Computed values

Y₅Ir₄Cu in P4/mmm, no. 123 was studied in r2SCAN meta-GGA, where its average Bader charge of Y equals 1.67 e, its average Bader charge of Ir equals -1.78 e and its average Bader charge of Cu equals -1.22 e.

La₃RhIr₂Sn₃ in P-62m, no. 189 was studied in r2SCAN meta-GGA, where its average Bader charge of La equals 1.46 e, its average Bader charge of Rh equals -1.08 e, its average Bader charge of Ir equals -1.58 e and its average Bader charge of Sn equals -0.04 e.

Ca₂Ni₃RuSi₄ in P-4m2, no. 115 was studied in r2SCAN meta-GGA, where its average Bader charge of Ca equals 1.38 e, its average Bader charge of Ni equals -0.71 e, its average Bader charge of Ru equals -1.20 e and its average Bader charge of Si equals 0.14 e.

Within r2SCAN meta-GGA, Au₉Sn in C2/m, no. 12 is found to have an average Bader charge of Au of -0.10 e and an average Bader charge of Sn of 0.87 e.

Sr2Mg2In3 in Cmcm was studied in r2SCAN meta-GGA, where its average Bader charge of Sr equals 1.34 e, its average Bader charge of Mg equals 1.26 e and its average Bader charge of In equals -1.73 e.

Ag₆UF₁₂ in R-3, no. 148 was studied in r2SCAN meta-GGA, where its average Bader charge of Ag equals 0.88 e, its average Bader charge of U equals 3.10 e and its average Bader charge of F equals -0.70 e.

Within r2SCAN+rVV10, ordered RbHg₀.₅Cd₀.₅Cl₃ in I4/m, no. 87 is found to have an average Bader charge of Rb of 0.88 e, an average Bader charge of Hg of 0.97 e, an average Bader charge of Cd of 1.22 e and an average Bader charge of Cl of -0.66 e.

Within r2SCAN meta-GGA, Ca2Ti7O16 in R-3 is found to have an average Bader charge of Ca of 1.60 e, an average Bader charge of Ti of 2.35 e and an average Bader charge of O of -1.23 e.

MnSn₂SbO₈ in Cmmm, no. 65 was studied in r2SCAN+U, where its average Bader charge of Mn equals 1.92 e, its average Bader charge of Sn equals 2.63 e, its average Bader charge of Sb equals 3.12 e and its average Bader charge of O equals -1.29 e.

NiRhIrPt in P4mm, no. 99 was studied in r2SCAN meta-GGA, where its average Bader charge of Ni equals 0.36 e, its average Bader charge of Rh equals 0.15 e, its average Bader charge of Ir equals -0.18 e and its average Bader charge of Pt equals -0.33 e.

Fr₃InGa₈ in I-4m2, no. 119 was studied in r2SCAN meta-GGA, where its average Bader charge of Fr equals 0.68 e, its average Bader charge of In equals -0.05 e and its average Bader charge of Ga equals -0.25 e.

Within r2SCAN meta-GGA, BaIn₂HfF₈ in P2/m, no. 10 is found to have an average Bader charge of Ba of 1.74 e, an average Bader charge of In of 0.94 e, an average Bader charge of Hf of 2.91 e and an average Bader charge of F of -0.82 e.

Within r2SCAN meta-GGA, Ba₂AgGa₇ in P-4m2, no. 115 is found to have an average Bader charge of Ba of 1.22 e, an average Bader charge of Ag of -0.48 e and an average Bader charge of Ga of -0.28 e.

CsAuI₂Cl₂ in P2₁/c, no. 14 was studied in r2SCAN+rVV10, where its average Bader charge of Cs equals 0.85 e, its average Bader charge of Au equals 0.47 e, its average Bader charge of I equals -0.20 e and its average Bader charge of Cl equals -0.46 e.

Cs₂NaTbCl₆ in Fm-3m, no. 225 was studied in r2SCAN+rVV10, where its average Bader charge of Cs equals 0.88 e, its average Bader charge of Na equals 0.88 e, its average Bader charge of Tb equals 2.11 e and its average Bader charge of Cl equals -0.79 e.

Nb4C2PS in P-6m2 was studied in r2SCAN meta-GGA, where its average Bader charge of Nb equals 1.57 e, its average Bader charge of C equals -1.87 e, its average Bader charge of P equals -1.28 e and its average Bader charge of S equals -1.25 e.